Calculated properties

We ran DFT-r2SCAN on a Ni8U(110) slab in I4/mmm (NM calculation) and found that its surface energy is 2.23 J/m^2. When Be3CdSe4 in R3m is calculated with DFT-r2SCAN, the calculated band gap is 2.05 eV. When SiAs4Se8 in C2 is calculated with DFT-HSE06, the calculated band gap is 2.06 eV. We ran r2SCAN+rVV10 on CuNbTe2 in P21/m and found that its E_f is -0.41 eV/atom. We ran BSE on r2SCAN on Mg3Nb2O8 in Cmce and found that its linear dichroism in O K-edge XAS is 2.39 Mb and its energy of the first O K-edge peak below the conduction band minimum (BSE) is 3.1 eV. When CuHgMn2O6 in C2/m is calculated with r2SCAN+U, the volume is 12.9 Å^3/atom. We ran r2SCAN+rVV10 on Cu2Se2Te in C2/m and found that its calculated band gap is 0.00 eV. When corundum-type Mg4O9Ta2 is calculated with DFT-r2SCAN, the net magnetic moment μ is 0.00 μB/atom. When Ti3GeO in Cmcm is calculated with DFT-PBEsol, the e-ph-limited resistivity at 300 K, minimised over current direction is 42.10 μΩ·cm, the ρ_max/ρ_min over crystal directions is 2.19, the Ziman resistivity ρe-ph at T = 77 K is 4.88 μΩ·cm, the temperature coefficient of the phonon-limited resistivity at 300 K is 0.409 % per K, the electron momentum relaxation time at 300 K (Drude model) is 11.3 fs and the PBEsol plasma energy is 2.88 eV. We ran r2SCAN+rVV10 on kesterite-type copper magnesium tin sulfide and found that its bulk modulus B0 is 74 GPa. When AlGe2U in P4/mmm is calculated with DFT-r2SCAN, the bulk modulus B0 is 91 GPa. We ran DFT-r2SCAN on PdAu2Pb2 in C2/c and found that its line resistivity at 8 nm linewidth and 300 K (square cross-section, r2SCAN) is 43.6 μΩ·cm. We ran DFT-r2SCAN on N3TaV2 in C2/m and found that its maximum magnetic moment on an individual atom is 1.61 μB, its magnetization is 0.00 T and its energy gain of the FM state over the most stable alternative spin configuration is -226 meV per magnetic atom. We ran DFT-r2SCAN on O11Sb4Sr in P6322 and found that its volumetric mass density is 6.01 g/cc, its energy relative to competing phases is 41 meV atom⁻¹ and its cohesive energy is 4.45 eV/atom. We ran DFT-r2SCAN on a NbOTi2(130) slab in Cmmm and found that its surface energy is 2.39 J/m^2. When a Bi2Nd3Se(10-12) slab in P-3m1 is calculated with r2SCAN+rVV10, the surface energy is 0.65 J/m^2.